Computed values

formula & system & functional & remark & log10 of the equilibrium fractional coverage by the intact molecule, ignoring reactions (250 °C) \\
\hline
clean (111) surface of copper & chlorotrimethylsilane adsorbed, 0.88 nm² cell, gas at 10 Pa & transition-state theory on optB88-vdW//r2SCAN+rVV10 & not checked against measurements & -6.9 \\
clean (0001) surface of ruthenium & HfI4 adsorbed on a full inhibitor layer of butanal (bound by butanal → C4H7O* + ½ H2; 3.8 per nm²), less one molecule per cell,, 1.57 nm² cell, gas at 10 Pa & transition-state theory on optB88-vdW//r2SCAN+rVV10 & not checked against measurements; with estimated vibrations & 0.0 \\
OH-terminated amorphous SiO$_{2}$ (4.1 OH nm⁻²) & TiCl4 adsorbed on a full inhibitor layer of bis(dimethylamino)dimethylsilane (bound by SiMe2(NMe2)2 + H* → SiC4H12N* + C2H7N; 2.1 per nm²), less one molecule per cell,, 1.45 nm² cell, gas at 10 Pa & transition-state theory on r2SCAN+rVV10 & not checked against measurements; one patch of a glass that a learned potential made; the reference layer relaxed to a lower form; the slab has a lower form; with estimated vibrations & -7.3 \\
bare Mo(110) & Mo(CO)6 adsorbed on a full inhibitor layer of methanesulfonic acid (bound by MeSO3H → CH3SO3* + ½ H2; 5.9 per nm²), 1.54 nm² cell, gas at 10 Pa & transition-state theory on r2SCAN+rVV10 & not checked against measurements; with estimated vibrations & -8.6 \\